MgLaCu2Al (I-4m2) was studied in DFT (r2SCAN), where its average volume per atom equals 19.8 A^3/atom. Sb3 Se8 V1 (R-3m, no. 166) was studied in rVV10, where its density of states within about 0.4 eV of the Fermi energy equals 0.523 states/eV per atom, its spin polarization ratio near the Fermi energy equals 13.36 %, its Hill-averaged shear modulus GH equals 16.02 GPa, its VRH Young's modulus equals 41.66 GPa, its C11 equals 88.69 GPa and its C12 equals 30.47 GPa. A neutral Au-on-Ir antisite in ScIrAu2 (P4/mmm) (32-atom cell, from the pure elements) was studied in MACE-MPA-0 (machine-learned potential), where its formation energy equals 0.20 eV. Within DFT-PBEsol, a (100)-oriented Mo1 Ta3 surface (Pmma, no. 51) (slab thickness = 11.5 Å) is found to have a WF of 4.81 eV. CaMg5Cu2 (Immm) was studied in HSEsol, where its density of states within about 0.4 eV of the Fermi energy equals 0.403 states/eV per atom. Within DFT (r2SCAN), a (110)-oriented C1 Ge2 surface (I41/amd, no. 141) (slab thickness = 14.7 Å) is found to have a WF of 5.13 eV. A Hf_Pd center (site 1 of 3) in PdSe (palladium monoselenide) (P42/m, no. 84) (on 1 of 16 sublattice sites) was studied in DFT (r2SCAN), where its substitution energy E_sub equals -2.47 eV. Within r2SCAN+SOC, Mg1 Sb2 Zr1 (P-3m1, no. 164) is found to have a density of states within about 0.2 eV of the Fermi energy of 0.299 states/eV per atom and an average vF of 5.310 10⁵ m/s. Within DFT (r2SCAN), a neutral Na_Hg center in Hg1 Na1 Se1 (C2/m, no. 12) (24-atom simulation cell) is found to have a calculated max. energy gap near EF of 0.672 eV and a calculated gap between the highest occupied and lowest unoccupied levels of 0.572 eV. Within DFT (r2SCAN), TiNb2Ge2 (P4/mbm) is found to have a formation enthalpy of -0.62 eV atom⁻¹. An In_Zn center in Ga1 Mg1 Zn1 (P-6m2, no. 187) (on 1 of 12 sublattice sites) was studied in DFT (r2SCAN) (remark: doubtful: the cell's symmetry or starting geometry may have kept it from a lower structure), where its substitution energy E_sub equals 0.34 eV. A neutral V_Ba center in Ba2 In1 O6 Pt1 (Fm-3m, no. 225) (30-atom supercell, referenced to the pure elements) was studied in DFT-PBEsol, where its formation energy equals 8.18 eV.